SevenNet-l3i5 (machine-learned potential) run on NbHfO4 (space group Pc) (remark: without LO-TO splitting) finished: top zone-centre optical mode = 627 cm⁻¹
MACE-MPA-0 (machine-learned potential) run on Sn2Pb3S4Se (space group Cm) (remark: without LO-TO splitting) finished: top zone-centre optical mode = 238 cm⁻¹